Calculations on the gas-phase reaction HCl + Si(NH2)4 → NH3 + SiCl(NH2)3 (second reactant: a molecular model of an amino group; surface modeled: silicon nitride) with CCSD(T)//ωB97X-D3(BJ) (remark: not checked against measurements) yield a 298 K enthalpy of the transition structure for elementary step 1 of 2 on the singlet PES relative to infinitely separated reactants of -33.6 kJ/mol.

With PBE0-D3(BJ), we obtain for gaseous PMe2(NEt2) an interatomic distance between the central phosphorus atom and the carbon atom of the ligand of 1.837 Å, an interatomic distance between the central phosphorus atom and the nitrogen atom of the ligand of 1.694 Å, an intrinsic atomic orbital charge on the central P of 0.70 e and a central-atom P charge from Bader charge analysis of 1.78 e.

With transition-state theory on optB88-vdW//r²SCAN+rVV10, we obtain for the reaction MoOCl4 → MoOCl3* + Cl* on Ru(0001) + (2×2)-O_hcp at θ = 1/4 (1.01 nm² supercell, gas pressure 10 Pa) (remark: r2SCAN+rVV10 missed its lab check on sticking probabilities; an upper limit; no saddle was found) a base-10 logarithm of the per-site net rate in s⁻¹ at 150 °C, assuming no competing reactions of 4.2, a base-10 logarithm of the per-site net rate in s⁻¹ at 250 °C, assuming no competing reactions of 4.2, a base-10 logarithm of the per-site net rate in s⁻¹ at 350 °C, assuming no competing reactions of 4.1 and a base-10 logarithm of the per-site net rate in s⁻¹ at 450 °C, assuming no competing reactions of 4.1.

With scalar-relativistic ωB97M-V, we obtain for an isolated system of one neutral zirconium atom and one neutral gold atom (lowest state found, referenced to the free atoms) (remark: not checked against measurements) an E_int at R = 0.35 Å of 10626.7 eV, an E_int at R = 0.4 Å of 7313.6 eV, an E_int at R = 0.45 Å of 5117.1 eV, an E_int at R = 0.5 Å of 3631.1 eV, an E_int at R = 0.6 Å of 1969.0 eV and an E_int at R = 0.7 Å of 1146.0 eV.